tetragonal Ga4GeAs2Se (I-42m, #121) by r2SCAN+rVV10 → density 5.24 g cm⁻³, E_hull (compound itself excluded from the hull) 0 meV per atom, cohesive energy (E_coh) 3.51 eV atom⁻¹
tetragonal Ni4LiO5 (I4/m, #87) by r2SCAN+U → density 6.06 g cm⁻³, E_hull (compound itself excluded from the hull) 20 meV per atom, N(E_F) 0.15 per eV per atom
Y4AgIn3 (P4/mmm) by r2SCAN → density 6.47 g cm⁻³, E_hull (compound itself excluded from the hull) 22 meV per atom, cohesive energy (E_coh) 3.87 eV atom⁻¹, N(E_F) 0.58 per eV per atom
monoclinic SnLi2S3 (C2/c, #15) by r2SCAN+rVV10 → density 3.53 g cm⁻³, E_hull (compound itself excluded from the hull) -23 meV per atom, cohesive energy (E_coh) 3.72 eV atom⁻¹ [experiment: density 3.507 g/cm³ (monoclinic, X-ray density)]
orthorhombic Ti3S (Cmcm, #63) by r2SCAN → density 4.86 g cm⁻³, E_hull (compound itself excluded from the hull) -13 meV per atom, cohesive energy (E_coh) 5.17 eV atom⁻¹, N(E_F) 0.64 per eV per atom
BaDy2NiO5 (Immm) by r2SCAN+U → density 8.12 g cm⁻³, E_hull (compound itself excluded from the hull) 5 meV per atom
Al4SnSb2Te (I-42m) by r2SCAN+rVV10 → density 4.19 g cm⁻³, E_hull (compound itself excluded from the hull) 42 meV per atom, cohesive energy (E_coh) 3.50 eV atom⁻¹
SnSbSe3 (R3m) by r2SCAN+rVV10 → density 6.01 g cm⁻³, E_hull (compound itself excluded from the hull) 49 meV per atom, cohesive energy (E_coh) 3.20 eV atom⁻¹, N(E_F) 0.57 per eV per atom
SrPr3Ir2Ge6 (P6/mmm) by r2SCAN → density 8.08 g cm⁻³, E_hull (compound itself excluded from the hull) 23 meV per atom, N(E_F) 0.35 per eV per atom
tetragonal Mg5Y4Sr (P4/mmm, #123) by r2SCAN → density 3.20 g cm⁻³, E_hull (compound itself excluded from the hull) 15 meV per atom, cohesive energy (E_coh) 2.78 eV atom⁻¹, N(E_F) 0.86 per eV per atom
Ba2S3 (I41md) by r2SCAN+rVV10 → density 4.33 g cm⁻³, E_hull (compound itself excluded from the hull) 39 meV per atom, cohesive energy (E_coh) 4.69 eV atom⁻¹ [experiment: density 4.13 g/cm³ (single crystal, X-ray density, X-ray diffraction)]
cubic InAgCa2 (Fm-3m, #225) by r2SCAN → density 4.71 g cm⁻³, E_hull (compound itself excluded from the hull) 28 meV per atom, cohesive energy (E_coh) 2.78 eV atom⁻¹, N(E_F) 0.59 per eV per atom
B-niobium(V) oxide (C2/c, #15), spin-unpolarized by r2SCAN → density 5.22 g cm⁻³, cohesive energy (E_coh) 6.76 eV atom⁻¹ [experiment: Nb2O5 (B, C2/c): density 5.29 g/cm³ (X-ray); Nb2O5 (phase not stated): cohesive energy 6.79 eV per atom]
tetragonal BiAu4Mg5 (P4/mmm, #123) by PBEsol → density 9.73 g cm⁻³, E_hull (compound itself excluded from the hull) 12 meV per atom, N(E_F) 0.33 per eV per atom
Sr2Sb (I4/mmm) by r2SCAN+rVV10 → density 4.43 g cm⁻³, E_hull (compound itself excluded from the hull) 30 meV per atom, cohesive energy (E_coh) 3.29 eV atom⁻¹, N(E_F) 0.27 per eV per atom
orthorhombic RhNi2Nd2 (Cmce, #64) by r2SCAN → density 8.86 g cm⁻³, E_hull (compound itself excluded from the hull) 17 meV per atom, N(E_F) 0.58 per eV per atom
monoclinic ZnAg2SiSeS3 (Cm, #8) by r2SCAN+rVV10 → density 4.74 g cm⁻³, E_hull (compound itself excluded from the hull) 48 meV per atom, cohesive energy (E_coh) 3.63 eV atom⁻¹
orthorhombic V2CaO4 (Pnma, #62) by r2SCAN → density 4.65 g cm⁻³, E_hull (compound itself excluded from the hull) -56 meV per atom, cohesive energy (E_coh) 6.13 eV atom⁻¹
cubic zirconium oxysulfide by r2SCAN → density 4.94 g cm⁻³, E_hull (compound itself excluded from the hull) -30 meV per atom, cohesive energy (E_coh) 6.63 eV atom⁻¹ [experiment: density 4.87 g/cm³ (cubic)]
tetragonal ZnCu3Sc4 (P4/mmm, #123) by r2SCAN → density 5.21 g cm⁻³, E_hull (compound itself excluded from the hull) 1 meV per atom, N(E_F) 0.61 per eV per atom
B2 HgCa by r2SCAN → density 7.57 g cm⁻³, E_hull (compound itself excluded from the hull) -74 meV per atom, cohesive energy (E_coh) 1.88 eV atom⁻¹, N(E_F) 0.54 per eV per atom
trigonal Ag2IrSc3 (P-3m1, #164) by r2SCAN → density 8.08 g cm⁻³, E_hull (compound itself excluded from the hull) 19 meV per atom, cohesive energy (E_coh) 4.71 eV atom⁻¹, N(E_F) 0.78 per eV per atom
tetragonal Mn2LaGe2 (I4/mmm, #139) by r2SCAN → density 6.63 g cm⁻³, E_hull (compound itself excluded from the hull) -131 meV per atom, N(E_F) 0.42 per eV per atom
cubic Ag7Rh (Fm-3m, #225) by r2SCAN → density 10.63 g cm⁻³, E_hull (compound itself excluded from the hull) 83 meV per atom, cohesive energy (E_coh) 3.11 eV atom⁻¹, N(E_F) 0.39 per eV per atom
Li2YSi2 (I4/mmm) by r2SCAN+rVV10 → density 2.94 g cm⁻³, E_hull (compound itself excluded from the hull) 24 meV per atom, cohesive energy (E_coh) 3.98 eV atom⁻¹, N(E_F) 0.23 per eV per atom
orthorhombic Au2Se3 (gold(III) selenide) (Fdd2, #43) by r2SCAN+rVV10 → density 7.44 g cm⁻³, E_hull (compound itself excluded from the hull) 204 meV per atom, cohesive energy (E_coh) 3.01 eV atom⁻¹ [experiment: Au2Se3 (amorphous): density 4.65 g/cm³]
monoclinic PtTeIBr (P21/m, #11) by rev-vdW-DF2 → density 7.94 g cm⁻³, E_hull (compound itself excluded from the hull) -22 meV per atom
cubic Co4La3Si4 (I-43m, #217) by r2SCAN → density 6.50 g cm⁻³, E_hull (compound itself excluded from the hull) 45 meV per atom, cohesive energy (E_coh) 5.09 eV atom⁻¹, N(E_F) 0.42 per eV per atom
double perovskite TaLa2LiO6 by r2SCAN → density 7.21 g cm⁻³, E_hull (compound itself excluded from the hull) 3 meV per atom, cohesive energy (E_coh) 6.84 eV atom⁻¹
monoclinic MgNaBO3 (C2/c, #15) by r2SCAN → density 2.97 g cm⁻³, E_hull (compound itself excluded from the hull) -5 meV per atom, cohesive energy (E_coh) 5.54 eV atom⁻¹
orthorhombic SnAg6Mg (Pmm2, #25) by r2SCAN → density 9.05 g cm⁻³, E_hull (compound itself excluded from the hull) 24 meV per atom, cohesive energy (E_coh) 2.82 eV atom⁻¹, N(E_F) 0.31 per eV per atom
orthorhombic GaCdSbTe (Pmn21, #31) by r2SCAN → density 5.63 g cm⁻³, E_hull (compound itself excluded from the hull) 31 meV per atom, cohesive energy (E_coh) 2.55 eV atom⁻¹